First-principles data

CuAl<sub>2</sub>AsS<sub>2</sub> [#119], lattice parameters set to CuGa<sub>2</sub>AsS<sub>2</sub> values | hybrid DFT (HSE06) | theoretical E<sub>gap</sub>: 2.00 eV
RuNi2Ag [R-3m] | DFT (r2SCAN) | lowest q = 0 optical phonon frequency ν<sub>opt</sub> (minus sign if imaginary): 67.64 cm⁻¹
In3Ga3Se2STe3 [P1] | r2SCAN+D3(BJ) | D<sub>calc</sub>: 5.392 g cm⁻³ | average nearest-neighbour interatomic distance: 2.529 Å | unit-cell edge length a: 6.788 Å | b: 6.796 Å | unit-cell edge length c: 8.195 Å | average nearest-neighbor distance around Se (CN = 3): 2.616 Å
Hf<sub>2</sub>PtS<sub>5</sub>Se [#156], +1% uniaxial deformation along [1-100] | rVV10 | cell volume per atom: 22.1 A^3/atom
WNiIrRh [#119] | DFT (PBEsol) (remark: without LO-TO splitting) | highest optical phonon frequency at Γ: 231 cm⁻¹
CuAg<sub>2</sub>SbTe<sub>4</sub> [#65] | MACE-MPA-0 (machine-learned potential) | G<sub>H</sub>: 17.02 GPa | Young's modulus E in the Hill approximation: 46.00 GPa | maximum phonon frequency at Γ (simulation cell): 120.1 cm⁻¹ | Hill-averaged Poisson ratio: 0.351 | longitudinal sound velocity v<sub>l</sub> (polycrystalline): 3.172 km s⁻¹ | polycrystalline shear wave velocity: 1.520 km s⁻¹
TiNbSb [#139] | hybrid DFT (HSE06) | bulk modulus B<sub>0</sub>: 137 GPa
TlAlS2 [I4/mcm] | AM05 (remark: without LO-TO splitting) | highest optical phonon frequency at Γ: 497 cm⁻¹
SiSTe [#166], (0001) plane strained biaxially by -0.75% | r2SCAN+D3(BJ) | lowest q = 0 optical phonon frequency ν<sub>opt</sub> (minus sign if imaginary): 23.75 cm⁻¹
NaGdSe<sub>2</sub> [#166], (0001) plane strained biaxially by -0.8% | DFT (r2SCAN) | magnetic moment: 1.75 μB per atom
Hf<sub>2</sub>TaS<sub>3</sub>Te<sub>3</sub> [#156] | r2SCAN+rVV10 | C<sub>33</sub>: 39.70 GPa | C<sub>44</sub>: 12.19 GPa | Hill-averaged Poisson ratio: 0.220
Mg<sub>2</sub>HgZn<sub>2</sub>Se<sub>5</sub> [#160], +1% uniaxial deformation along [11-20] | hybrid DFT (HSE06) | unit-cell edge length a: 4.160 Å | unit-cell edge length c: 51.17 Å | D<sub>calc</sub>: 4.998 g cm⁻³ | average nearest-neighbour interatomic distance: 2.529 Å | shortest Se–neighbor distance in the first coordination shell: 2.468 Å | maximum first-shell Se–neighbour separation r<sub>max</sub>: 2.646 Å
Ba<sub>4</sub>N<sub>2</sub>HCl [#166] | PBE0 | cell volume per atom: 25.8 A^3/atom
Sc<sub>2</sub>IrAg [#123] | DFT (r2SCAN) (remark: without LO-TO splitting) | highest optical phonon frequency at Γ: 266 cm⁻¹
Co<sub>4</sub>Ti<sub>3</sub>Fe [#229] | DFT (r2SCAN) | N(E) within ~0.2 eV of E<sub>F</sub>: 0.568 states/eV per atom | spin polarization near E<sub>F</sub>: 62.29 % | maximum atom-resolved spin moment: 3.232 Bohr magnetons
titanium tritelluride [#123] | r2SCAN+SOC | magnetic moment: 0.49 μB per atom
Ti<sub>3</sub>Ge<sub>2</sub>Si<sub>4</sub> [#21] | DFT (r2SCAN) | D<sub>calc</sub>: 5.076 g cm⁻³ | average nearest-neighbour interatomic distance: 2.572 Å | unit-cell edge length a: 4.774 Å | b: 8.284 Å | unit-cell edge length c: 6.637 Å | ⟨d⟩ from the Ti site to its 10 NNs: 2.702 Å
BaSrAsBr [#160] | vdW-DF2 | formation energy per atom: -1.77 eV per atom
Rb<sub>2</sub>InAlS<sub>4</sub> [#10] | SevenNet-l3i5 (machine-learned potential) | formation energy per atom: -0.99 eV per atom
LaCoSn<sub>5</sub> [#123] | hybrid DFT (HSE06) (remark: without LO-TO splitting) | highest optical phonon frequency at Γ: 171 cm⁻¹
SnMo<sub>2</sub>S<sub>5</sub>Se [#8], (001) plane strained biaxially by -2% | rVV10 (remark: without LO-TO splitting) | highest optical phonon frequency at Γ: 430 cm⁻¹
NiB<sub>2</sub> [#59] | DFT-LDA | N(E) within ~0.2 eV of E<sub>F</sub>: 0.354 states/eV per atom
Na<sub>2</sub>RuBr<sub>6</sub> [#148] | r2SCAN+rVV10 (remark: doubtful: the run may have ended in a false, metastable or unconverged electronic or spin state) | lowest q = 0 optical phonon frequency ν<sub>opt</sub> (minus sign if imaginary): -242.8 cm⁻¹
In3P2Sb [I-4m2], at 1 GPa | DFT (r2SCAN) | lowest q = 0 optical phonon frequency ν<sub>opt</sub> (minus sign if imaginary): 45.02 cm⁻¹ | directionally averaged lattice thermal conductivity κ<sub>L</sub> at room temperature: 15.53 W m⁻¹ K⁻¹ | phonon thermal conductivity κ<sub>ph</sub> in the plane normal to c at room temperature: 17.89 W m⁻¹ K⁻¹ | isotopically pure lattice thermal conductivity κ<sub>pure</sub> at room temperature, averaged over x, y and z: 15.61 W m⁻¹ K⁻¹